Simulation summary

cubic W (space group #229), dissolved Sb by optB86b-vdW on r2SCAN geometries (remark: the same calculation in r2SCAN missed its lab check on differences between solutes) → activation energy for vacancy-mediated diffusion at equilibrium, referenced to the most stable site 4.66 eV
hexagonal Hf (space group #194), dissolved Ga by PBEsol on r2SCAN geometries (remark: the same calculation in r2SCAN missed its lab check on differences between solutes) → activation energy for vacancy-mediated diffusion at equilibrium, referenced to the most stable site 3.14 eV
cubic Al (space group #225), dissolved Ca by PBEsol on r2SCAN geometries (remark: the same calculation in r2SCAN missed its lab check on differences between solutes) → activation energy for vacancy-mediated diffusion at equilibrium, referenced to the most stable site 1.08 eV